Ga-Zn-O in the amorphous phase (Ga:Zn at. ratio 5:1), O atom (bonded to 3 Ga; 3.68 Å from the defect) at an O vacancy with two H 2.7 and 4.2 Å away (charge +2; as one H on metal and a hydroxyl; the missing O was bonded to 3 Ga; the metals nearest to the vacant site are Ga at 2.0 Å, Ga at 2.1 Å, Ga at 2.4 Å, Ga at 2.8 Å and Ga at 3.4 Å) by r²SCAN (remark: not checked against measurements; a learned potential made the glass; without the cell's charged background, about 0.2 eV higher per unit of positive charge; with the core hole its sign may differ) => initial-state O 1s binding-energy shift (relative to its element's mean in the defect-free film) 0.29 eV, initial-state O 1s binding-energy shift (relative to the same atom without the defect) -0.07 eV
amorphous In-Ga-Zn-O (In:Ga:Zn = 3:2:1), In atom (bonded to 5 O and 1 H; to 6 O without the defect; 1.91 Å from the defect) at an O vacancy with one H 6.8 Å away (charge +1; as H on metal; the missing O was bonded to 2 In, 1 Ga and 1 Zn; the metals nearest to the vacant site are Zn at 1.9 Å, In at 1.9 Å, Ga at 2.3 Å, In at 2.5 Å and In at 3.4 Å) by LAK on r2SCAN geometries (remark: such values missed their lab check, which had only other elements; a learned potential made the glass; includes a lasting rearrangement of the glass) => quadrupole coupling C_Q of ¹¹⁵In -122 MHz
C_O+F near the a-SiO2/a-InGaZnO4 interface (model 2), in the amorphous InGaZnO4, 6.6 Å away from interface 1 by HSE06 (remark: one site in one model; includes a wider rearrangement of the stack; an unsure charge correction; not checked against measurements) => passivation reaction energy (negative if exothermic) exchanging atoms with F2 molecules (Fermi level at mid-gap of amorphous InGaZnO4) -1.73 eV, passivation reaction energy (negative if exothermic) from HF, releasing 1/2 H2 (Fermi level at mid-gap of amorphous InGaZnO4) 1.17 eV
diamond cubic Si (space group Fd-3m), B on Si's site next to interstitial Cr, net spin 4 μB at charge +1 and 5 μB at charge 0 by r²SCAN (remark: one charge would lose its carrier to a band) => mass-weighted displacement ΔQ between the charge states (+1/0) 0.58 amu^½ Å, largest displacement of an atom between the charge states (+1/0) 0.03 Å
reaction RuCp2(g) + 45/4 O2(g) → Ru(s) + 10 CO2(g) + 5/2 H2(g) + 5/2 H2O(g) by r2SCAN+rVV10//rev-vdW-DF2 (remark: this method missed its lab check, putting depositions too far uphill) => electronic reaction energy -45.98 eV, reaction free energy with each gas at 1 bar (200 °C) -47.53 eV, reaction free energy with each gas at 1 bar (300 °C) -47.83 eV, reaction free energy with each gas at 1 bar (400 °C) -48.15 eV
W (space group Im-3m), Re on W's site at the 1/2⟨111⟩ screw dislocation, Burgers vector 1/2⟨111⟩, line along ⟨111⟩, one defect per 8.2 Å of line by GGA-PBEsol (remark: the same calculation in r2SCAN missed its lab check) => binding energy to the dislocation (positive if they attract) 0.24 eV
Co_i in amorphous AlN, charge state q = +1, arithmetic mean over cells by PBEsol on r2SCAN geometries (remark: not checked against measurements; a learned potential made the glass; a saddle is unconfirmed) => barrier to migrate 10 Å from its lowest site 2.36 eV
H-passivated InN(0001), except at the reaction site, reaction C2H5* + H* → C2H6(g) (recombinative desorption) at two neighbouring top atoms (In-C2H5 and In-H), H on 3 of every 4 surface atoms, 1.30 nm² slab cell by HSE06-D3(BJ)//r2SCAN+rVV10 (remark: r2SCAN+rVV10 missed its lab check on barriers) => activation barrier 1.87 eV
gaseous Sn(O)H, name: hydridooxotin by binary-encounter-Bethe (BEB) theory on G0W0 levels//ωB97X-D3(BJ) (remark: not checked against measurements) => electron energy at the peak of the ionization cross section 65 eV
amorphous In-Ga-Zn oxide (In:Ga:Zn = 1:3:6), Zn atom (bonded to 4 O; 3.40 Å from the defect) at an O vacancy with one H 2.4 Å away (charge -1; as H on metal; the missing O was bonded to 2 In, 1 Ga and 1 Zn; the metals nearest to the vacant site are In at 1.7 Å, Ga at 1.9 Å, Zn at 2.3 Å, In at 2.6 Å and Zn at 3.4 Å) by HSE06 on r2SCAN geometries (remark: such values missed their lab check; a learned potential made the glass; it may ionize in a larger cell; metals trap two of the electrons, and in HSE06 such forms are almost never as stable as charge +1) => quadrupole coupling C_Q of ⁶⁷Zn 24.0 MHz
one S atom on free-standing monolayer h-BN with a four-atom hole (one N and its three neighbours) by r2SCAN+rVV10 (remark: r2SCAN+rVV10 missed the one such barrier measured; bonds of the sheet break open; the top is no saddle, but the path's highest minimum; only between two bound sites, not for getting free; leaving the opening costs more) => barrier to pass through the sheet from where it lands 0.00 eV, barrier to pass through the sheet from its deepest site 0.03 eV
4-atom Nb cluster on clean Ge(100), p(2×2) asymmetric-dimer reconstruction, best structure from the search, no reaction with the substrate by GGA-PBEsol (remark: the same calculation in r2SCAN+rVV10 missed its lab check; may include a change of the surface itself; an atom lies within the surface; the program warned about an electronic state; the flat form isn't level) => energy to detach one atom as an isolated adatom 1.01 eV